Calculations on H diffusion along the coincidence interface of Rh(111) with Ta-terminated WC-type TaN(0001) (matched at 16:13 surface cells, rotated by 13.9°, TaN strained by 1.5% and 1.5%) with DFT-PBEsol (remark: the same calculation in r2SCAN missed its lab check; an idealized interface) yield a segregation energy, E_seg, with respect to the most stable bulk site in Rh (negative for attraction) of -0.33 eV.
With DFT-r2SCAN, we obtain for ruthenium diffusion along the coincidence-site-lattice interface between rhodium (111) and nitrogen-terminated TiN(111) (16:13 heterointerface supercell, azimuthal angle 13.9°, misfit strain of -0.4% and -0.4% accommodated in TiN) (remark: this method missed its lab check; an idealized interface; not relaxed in its magnetic state) a segregation energy, E_seg, with respect to the most stable bulk site in Rh (negative for attraction) of -0.12 eV.